Calculated properties

| crystal | space group | system | theory | remark | formation energy [eV] |
|---|---|---|---|---|---|
| KAuBr6 | P-1 | neutral point defect Vac_Br (3-fold site), 32-atom supercell, referenced to the pure elements | PBEsol | - | 1.46 |
| Sc3GeN2 | P6_3/mmc | neutral point defect Vac_Sc (6-fold site), 36-atom supercell, referenced to the pure elements | r2SCAN | - | 4.57 |
| half-Heusler VCoGe | - | neutral point defect Ge_V, 24-atom supercell, referenced to the pure elements | PBEsol | - | 1.46 |
| In2Ga3AlAs6 | Pmm2 | neutral point defect In_Al, 48-atom supercell, referenced to the pure elements | PBEsol+D3(BJ) | doubtful: it includes the strain energy of another functional's geometry | 0.45 |
| Al2O3 | P6_3/mmc | neutral point defect Vac_Al (6-fold site), 40-atom simulation cell, Al-rich chemical potentials | vdW-DF-C09 | doubtful: it includes the strain energy of another functional's geometry | 11.83 |
| Sn2Pt2S5Se3 | Pm | neutral point defect Vac_Sn (next to 5 S and 1 Se), 24-atom supercell, referenced to the pure elements | r²SCAN+D3(BJ) | - | 5.69 |
| Ga4PAsSb2 | Amm2 | neutral point defect Ga_i, 32-atom supercell, referenced to the pure elements | r2SCAN | - | 2.27 |
| Mg4Pd3Au | R-3m | neutral point defect Pd_Au, 32-atom supercell, referenced to the pure elements | PBEsol | - | -0.21 |